Calculated properties

* CsGaSe2-mC16 (space group C2/c): an optimally tuned hybrid (PBE-based, with a spin-orbit correction) excess of the minimum direct energy gap over Eg as predicted by the optimally tuned hybrid 0.03 eV
* Cs4Rb2MgV2PoO8 (space group I-4): an optimally tuned hybrid (PBE-based, with a spin-orbit correction) excess of the minimum direct energy gap over Eg as predicted by the optimally tuned hybrid 0.00 eV
* Li4ZnGe2Te3S4 (space group C2): an optimally tuned hybrid (PBE-based, with a spin-orbit correction) excess of the minimum direct energy gap over Eg as predicted by the optimally tuned hybrid 0.16 eV
* LaBiAl2O6 (space group Cmc21): an optimally tuned hybrid (PBE-based, with a spin-orbit correction) excess of the minimum direct energy gap over Eg as predicted by the optimally tuned hybrid 0.11 eV